| Crystal | Symmetry | Case | Functional | Remark | Result | measured |
|---|---|---|---|---|---|---|
| ScTeBr | Pmmn, #59 | - | r2SCAN+D4 | - | net magnetic moment μ 0.0 μ_B/atom | - |
| RaMo₃Te₃ | P6₃/m, #176 | - | r2SCAN+rVV10 | - | net magnetic moment μ 0.0 μ_B/atom | - |
| Na₂Mg₄Hg₄Cd | Ibam, #72 | - | DFT (r2SCAN) | - | mass density 7.01 g/cm^3; E_compound − E_competing phases 41 meV atom⁻¹; crystal binding energy relative to isolated atoms 1.27 eV per atom; electronic density of states at the Fermi level N(EF) 0.39 per eV per atom | - |
| Dy₂Ti₂O₇ | Fd3̄m, #227 | - | DFT (r2SCAN) | - | mass density 6.90 g/cm^3; E_compound − E_competing phases 14 meV atom⁻¹ | density 6870 kg/m³ |
| Cs₃Ta₃O₆(BO₃)₂ | P31m, #157 | - | DFT (r2SCAN) | without LO-TO splitting | top zone-centre optical mode 1235 cm^-1 | - |
| PbGe2S3 | Cmc21 | - | vdW-DF3-opt2 | - | ΔHf -0.4 eV per atom | - |
| Cu4CdIn | F-43m | - | DFT-PBEsol | - | electron-phonon-coupling-weighted log-average phonon energy 11.3 meV; intrinsic London penetration depth 32 nm; clean-limit coherence length 4063 nm; λ⟨ω²⟩ 75 meV² | - |
| RaAcPt2 | R-3m | - | DFT (r2SCAN) | - | volume per atom 32 Å³ per atom | - |
| V₃IrB₄ | I4̄m2, #119 | - | DFT (r2SCAN) | - | volume per atom 9 Å³ per atom | - |
| Cs4Cu2PdS6 | C2/m | - | DFT (r2SCAN) | - | volume per atom 33 Å³ per atom | - |
| ScGeSi | Cmcm, #63 | wavelength: 633, thickness: 10 | DFT-PBEsol | - | minimum ħω_p over polarizations 4.67 eV; R(633 nm) 59 %; plasmonic FOM (−Re ε/Im ε) at 633 nm 0.15; lightness L* 80; CIE a* 1; b* color value (+ yellow, − blue) 1 | - |
| Au3Cd | I4/mmm | element: Au | DFT (r2SCAN) | - | average Au 4f7/2 screening shift 0.08 eV | - |
| Hf₃B₂C₂ | R3̄m, #166 | - | DFT (r2SCAN) | - | volume per atom 11 Å³ per atom | - |
| LaRu₄B₄ | P4₂/n, #86 | - | DFT (r2SCAN) | - | net magnetic moment μ 0.0 μ_B/atom | - |
| chalcopyrite CuBSe₂ | - | temperature: 300 | Boltzmann equation in PET-OMAD (on a structure that the potential relaxed and DFT didn't) | - | mean phonon thermal conductivity κph at 300 K from the Peierls-Boltzmann equation with a learned interatomic potential 8.10 W/(m·K); largest eigenvalue of the κl tensor at 300 K (MLIP + BTE) 8.60 W/(m·K); LTC in the most thermally resistive direction at 300 K from the phonon Boltzmann equation with MLIP force constants 7.80 W/(m·K); ratio of largest to smallest principal lattice thermal conductivity at 300 K from the phonon Boltzmann equation with a machine-learnt potential 1.10; direction-averaged LTC in the isotopically pure limit at 300 K (MLP-based phonon BTE) 8.50 W/(m·K); mean frequency-normalised phonon linewidth at 300 K from MLIP-based Boltzmann transport 1.1 % | - |
| ThHg₆ | P4/mmm, #123 | - | r2SCAN, from the optical spectrum | - | plasma frequency ωp of the free electrons 5.06 eV | - |